GFN1-xTB (tight binding) predicts that tetragonal ordered Ge0.5Si0.5C (P-4m2) has a computed band gap Eg of 2.22 eV. HSE predicts that AuGeAs (R3m) (on the lattice of AuSiAs) has a computed band gap Eg of 0.88 eV.